First-principles data

compound, space group, case, theory, remark, result
monoclinic hafnium oxide, -, "point defect La(Hf), N↑ − N↓ equivalent to 1 μB at q = 0 and 0 μB at q = -1", hybrid DFT (HSE06), -, ε(0/-1) − E_v 0.76 eV; E_c − ε(0/-1) 4.96 eV
hafnium silicate, I41/amd, point defect Y(Hf), hybrid DFT (HSE06), a lower state may be missing; the host's gap may be too narrow; not checked against measurements, ε(+1/-1) − E_v 0.38 eV; E_c − ε(+1/-1) 6.84 eV
O_Se point defect in suspended monolayer 1T-PtSe2, -, -, r²SCAN+rVV10, such values missed their lab check, ε(0/-1) − E_v 1.82 eV; E_c − ε(0/-1) -0.25 eV; vacuum-aligned ε(0/-1) -4.13 eV
cubic diamond (carbon), -, point defect W(i), DD-RSH-CAM, "a lower state may be missing; not converged with the cell's size; spin-orbit coupling matters here, and is left out; less sure for a partly filled d or f shell; this method missed its lab check", ε(+1/0) − E_v 1.05 eV; E_c − ε(+1/0) 4.50 eV; ε(0/-1) − E_v 4.88 eV; E_c − ε(0/-1) 0.68 eV
2H-tungsten disulfide, P63/mmc, point defect Ni(i), r²SCAN+rVV10 with HSE06 band edges, a lower state may be missing; less sure for a partly filled d or f shell, ε(+1/0) − E_v 0.12 eV; E_c − ε(+1/0) 1.46 eV
β-Si3N4, P63/m, "Zr on Si's site, net spin 0 μB at charge 0 and 1 μB at charge -1", hybrid DFT (HSE06), -, ε(0/-1) − E_v 4.47 eV; E_c − ε(0/-1) 1.30 eV
Al7 B1 N8, Cm, "point defect C(B), atomically ordered alloy", G₀W₀@r²SCAN + r²SCAN relaxation energies, the host's gap may be too narrow; not converged with the cell's size; not checked against measurements, ε(+1/0) − E_v 3.48 eV; ε(0/-1) − E_v 4.24 eV
C_S substitution with a neighbouring V_S on the far side of free-standing 1L 2H-MoS2, -, -, hybrid DFT (HSE06), such values missed their lab check, ε(+1/0) − E_v -0.12 eV; E_c − ε(+1/0) 2.34 eV; vacuum-aligned ε(+1/0) -6.50 eV; ε(0/-1) − E_v 1.77 eV; E_c − ε(0/-1) 0.45 eV; vacuum-aligned ε(0/-1) -4.61 eV
m-zirconia, -, "point defect Hg(Zr), N↑ − N↓ equivalent to 0 μB at q = +2 and 1 μB at q = +1", HISS, the host itself traps this carrier about as well; this method missed its lab check, ε(+2/+1) − E_v 0.98 eV; E_c − ε(+2/+1) 5.15 eV
theta-alumina, -, "nearest-neighbor Mg(Al)–H(i) pair, minimum-energy configuration at every charge state", hybrid DFT (HSE06), not checked against measurements, "ε(+1/0) − E_v 0.17 eV; pressure coefficient of ε(+1/0) − E_V -8 meV/GPa; d(E_C − E_T)/dp, +1/0 level 53 meV/GPa"
wurtzite InN, P63mc, As on In's site, DD-RSH-CAM + a hydrogenic model with r²SCAN's band mass, an unsure finite-size correction; this method missed its lab check, ε(+2/+1) − E_v 0.66 eV; E_c − ε(+2/+1) 0.02 eV; ε(+1/0) − E_v 0.68 eV; E_c − ε(+1/0) 0.00 eV
diamond cubic Si, Fd-3m, Na on Si's site, hybrid DFT (HSE06), a charge may not be stable, ε(0/-1) − E_v 0.87 eV; E_c − ε(0/-1) 0.27 eV; ε(-1/-2) − E_v 1.04 eV; E_c − ε(-1/-2) 0.10 eV
3C-silicon carbide, -, point defect Sr(Si), hybrid DFT (HSE06), a charge may not be stable, ε(-1/-2) − E_v 2.05 eV; E_c − ε(-1/-2) 0.17 eV
ordered Hf0.5Zr0.5O2, Pc, "point defect Cu(Hf), ordered alloy, lowest-energy configuration for each charge state", DFT (r2SCAN), not checked against measurements, "ε(-2/-3) − E_v 3.07 eV; pressure coefficient of ε(-2/-3) − E_V 45 meV/GPa; d(E_C − E_T)/dp, -2/-3 level -32 meV/GPa"
an extra Ru atom in amorphous GeSe2, -, mean over cells' lowest sites, PBEsol on r²SCAN geometries, not checked against measurements; a learned potential made the glass; the guest binds to a flaw of the glass in some cells; an electronic state is unsure; inside a band, ε(+2/+1) − E_v -0.02 eV
ZnInGaO4, R3m, "N on O's site, on the 3a site with 3 Ga neighbours at a mean 1.91 Å", DD-RSH-CAM, the host's gap may be too wide; this method missed its lab check, ε(0/-1) − E_v 3.58 eV; E_c − ε(0/-1) 0.88 eV